3C-SiC (F-43m) with Mn on 3.12% of the Si sites (1.5×10²¹ cm⁻³), periodic array of neutral dopants, at the undoped r2SCAN lattice, no spin-orbit coupling
functional: HSE06 on r2SCAN geometries
remark: not checked against measurements; the conduction band edge is ill-defined
shift on doping of the lowest level into which the conduction band edge splits (majority spin): -0.530 eV
spectral weight of the lowest level into which the conduction band edge splits (majority spin): 25 %
shift on doping of the second-lowest level into which the conduction band edge splits (majority spin): 0.359 eV
spectral weight of the second-lowest level into which the conduction band edge splits (majority spin): 70 %